Simulation summary

CH3CH(CH3)NH2 adsorbed on Al/Cu-terminated η2-CuAl (001) (b < c < a axis convention) by detailed balance with unit sticking on optB88-vdW//rev-vdW-DF2 (remark: the same calculation in rev-vdW-DF2 missed its lab check on binding energies) → log10 of the desorption rate constant in s⁻¹ (200 °C) 1.9, log10 of the desorption rate constant in s⁻¹ (300 °C) 4.5, log10 of the desorption rate constant in s⁻¹ (400 °C) 6.3